Simulation summary

According to r2SCAN on r2SCAN+rVV10 geometries, one NH3 molecule in SiOₓ (amorphous, x = 1.75, cell formula Si40O70) (at one cell's lowest site, centred 2.44 Å from the nearest atom of the undisturbed glass, closest contact N to Si 2.13 Å) (remark: not checked against measurements; the glass is a bond-switching model) has a solution energy (relative to the free gas, negative if bound) of -0.50 eV.